Computed values

compound  case  method  remark  segregation energy from a substitutional site in bulk Ru (negative if bound) [eV]
Cr at the Σ7 (21-30)[0001] symmetric tilt grain boundary in hcp Ru  substituting for Ru 3.1 Å from the boundary plane, one solute atom per 0.61 nm²  r2SCAN meta-GGA  this method missed its lab check  -0.15